Simulation summary

triclinic Pt4Cu5Al (P-1, No. 2) by r²SCAN -> reflectance (λ = 450 nm) 57 %, reflectance (λ = 550 nm) 60 %, reflectance (λ = 633 nm) 60 %, reflectance (λ = 650 nm) 61 %
LaCu9Al4 (I4/mcm) by r²SCAN -> reflectance (λ = 450 nm) 58 %, reflectance (λ = 550 nm) 57 %, reflectance (λ = 633 nm) 60 %, reflectance (λ = 650 nm) 60 %
orthorhombic MgOs3B4 (Cmcm, No. 63) by r²SCAN -> reflectance (λ = 450 nm) 44 %, reflectance (λ = 550 nm) 41 %, reflectance (λ = 633 nm) 40 %, reflectance (λ = 650 nm) 41 %
rhombohedral Sc4Rh2Pd (R-3m, No. 166) by r²SCAN -> reflectance (λ = 450 nm) 37 %, reflectance (λ = 550 nm) 52 %, reflectance (λ = 633 nm) 52 %, reflectance (λ = 650 nm) 54 %
orthorhombic CaLaNiRh (Amm2, No. 38) by r²SCAN -> reflectance (λ = 450 nm) 54 %, reflectance (λ = 550 nm) 53 %, reflectance (λ = 633 nm) 53 %, reflectance (λ = 650 nm) 53 %
hexagonal LaPdPt4 (P-6m2, No. 187) by r²SCAN -> reflectance (λ = 450 nm) 58 %, reflectance (λ = 550 nm) 62 %, reflectance (λ = 633 nm) 63 %, reflectance (λ = 650 nm) 63 %
orthorhombic PtAu3Ga2 (Cmc2_1, No. 36) by r²SCAN -> reflectance (λ = 450 nm) 61 %, reflectance (λ = 550 nm) 64 %, reflectance (λ = 633 nm) 64 %, reflectance (λ = 650 nm) 64 %
cubic Ba4CrNb3O12 (Im-3m, No. 229) by r2SCAN+U -> reflectance (λ = 450 nm) 15 %, reflectance (λ = 550 nm) 10 %, reflectance (λ = 633 nm) 7 %, reflectance (λ = 650 nm) 6 %
tetragonal LaYIn6 (P4/mmm, No. 123) by r²SCAN -> reflectance (λ = 450 nm) 69 %, reflectance (λ = 550 nm) 73 %, reflectance (λ = 633 nm) 73 %, reflectance (λ = 650 nm) 73 %
tetragonal Sr2AgBi (P4/mmm, No. 123) by r2SCAN+rVV10 -> reflectance (λ = 450 nm) 43 %, reflectance (λ = 550 nm) 43 %, reflectance (λ = 633 nm) 44 %, reflectance (λ = 650 nm) 45 %
orthorhombic TiNb2Ge (Cmcm, No. 63) by r²SCAN -> reflectance (λ = 450 nm) 51 %, reflectance (λ = 550 nm) 55 %, reflectance (λ = 633 nm) 59 %, reflectance (λ = 650 nm) 60 %
ScVZn4 (F-43m) by r²SCAN -> reflectance (λ = 450 nm) 56 %, reflectance (λ = 550 nm) 57 %, reflectance (λ = 633 nm) 54 %, reflectance (λ = 650 nm) 53 %
trigonal LaYRu2Ga2 (P-3m1, No. 164) by r²SCAN -> reflectance (λ = 450 nm) 58 %, reflectance (λ = 550 nm) 62 %, reflectance (λ = 633 nm) 65 %, reflectance (λ = 650 nm) 65 %
monoclinic Ti2NbC (C2/m, No. 12) by r²SCAN -> reflectance (λ = 450 nm) 51 %, reflectance (λ = 550 nm) 49 %, reflectance (λ = 633 nm) 52 %, reflectance (λ = 650 nm) 52 %
hexagonal Ti2IrPdAl2 (P-6m2, No. 187) by r²SCAN -> reflectance (λ = 450 nm) 55 %, reflectance (λ = 550 nm) 57 %, reflectance (λ = 633 nm) 58 %, reflectance (λ = 650 nm) 58 %
cubic VFeRuSi (F-43m, No. 216) by r²SCAN -> reflectance (λ = 450 nm) 57 %, reflectance (λ = 550 nm) 54 %, reflectance (λ = 633 nm) 55 %, reflectance (λ = 650 nm) 55 %
tetragonal ScMnCoP2 (I-4m2, No. 119) by r²SCAN -> reflectance (λ = 450 nm) 42 %, reflectance (λ = 550 nm) 43 %, reflectance (λ = 633 nm) 42 %, reflectance (λ = 650 nm) 41 %
orthorhombic Ru2SnP (Pmmn, No. 59) by r²SCAN -> reflectance (λ = 450 nm) 43 %, reflectance (λ = 550 nm) 44 %, reflectance (λ = 633 nm) 46 %, reflectance (λ = 650 nm) 46 %
orthorhombic Ni12SiB5 (Immm, No. 71) by r²SCAN -> reflectance (λ = 450 nm) 54 %, reflectance (λ = 550 nm) 58 %, reflectance (λ = 633 nm) 61 %, reflectance (λ = 650 nm) 61 %
trigonal EuTc2O8 (P-3m1, No. 164) by r2SCAN+rVV10 -> reflectance (λ = 450 nm) 13 %, reflectance (λ = 550 nm) 17 %, reflectance (λ = 633 nm) 14 %, reflectance (λ = 650 nm) 13 %
TaNi4Cu (F-43m) by r²SCAN -> reflectance (λ = 450 nm) 54 %, reflectance (λ = 550 nm) 55 %, reflectance (λ = 633 nm) 65 %, reflectance (λ = 650 nm) 66 %
monoclinic Y2Zr3Ni2 (C2/m, No. 12) by r²SCAN -> reflectance (λ = 450 nm) 53 %, reflectance (λ = 550 nm) 55 %, reflectance (λ = 633 nm) 55 %, reflectance (λ = 650 nm) 56 %
cubic BaAu4Ge12 (Im-3, No. 204) by r²SCAN -> reflectance (λ = 450 nm) 59 %, reflectance (λ = 550 nm) 61 %, reflectance (λ = 633 nm) 62 %, reflectance (λ = 650 nm) 62 %
hexagonal BaPdZn (P-6m2, No. 187) by r²SCAN -> reflectance (λ = 450 nm) 44 %, reflectance (λ = 550 nm) 55 %, reflectance (λ = 633 nm) 56 %, reflectance (λ = 650 nm) 55 %